First-principles data

LiCuGa2Te4 [I-4]
functional: DFT (LDA)
bulk modulus: 47 GPa

ZrTaN2 [P-6m2]
functional: LDA (VWN)
density of states within about 0.2 eV of the Fermi level: 0.361 states/eV per atom
mean Fermi velocity: 4.603 10⁵ m/s